First-principles data

When F on O's site in amorphous InGaZnO4 (at an O site originally bonded to Ga at 1.93 Å, Zn at 1.95 Å, Ga at 1.97 Å) is calculated with DD-PBE0 (remark: a learned potential made the glass; not checked against measurements; one site in one model), the Fermi level, counted upwards from the conduction band minimum, at which the ion takes two electrons and parts into a neutral O vacancy and a distant ion (charge +1) is 0.45 eV.